Computed values

At the DFT-r2SCAN level, Ge substituting for Al (site 2 of 2) in InGaAl2P4 (space group I-4) (1 in 10) shows a calculated max. energy gap near E$_F$ of 1.737 eV and a calculated occupied-unoccupied gap of 0.000 eV.

According to DD-r2SCANH, Bi incorporated on the Sn sublattice in cubic Zr$_3$SnO$_8$ (space group P$\bar{4}$3m, No. 215) (1 in every 4 substituted) has a calculated max. energy gap near E$_F$ of 2.365 eV, a calculated occupied-unoccupied gap of 1.981 eV, a total spin moment per cell of 1 μB and a highest spin moment of any atom of 0.169 μB.

At the HSE06+D3(BJ) level, a neutral Zn vacancy in monoclinic LiZnCl$_3$ (space group C2/m, No. 12) (supercell of 30 atoms) shows a calculated max. energy gap near E$_F$ of 3.433 eV, a calculated occupied-unoccupied gap of 2.186 eV, a total spin moment per cell of 2 μB and a highest spin moment of any atom of 0.864 μB.

At the rVV10 level, a neutral Ag vacancy (site 2 of 2) in AgSAsO (space group P21) (32-atom cell) shows a calculated max. energy gap near E$_F$ of 1.531 eV and a calculated occupied-unoccupied gap of 0.000 eV.